{"formula": "Mg4PdAl3Cr4S16", "sg": "P2/m", "xc": "HSE", "heat of formation [eV/atom]": -1.18}
{"formula": "ErAlF6", "sg": "Fm-3m", "xc": "r²SCAN+rVV10", "bulk modulus [GPa]": 109}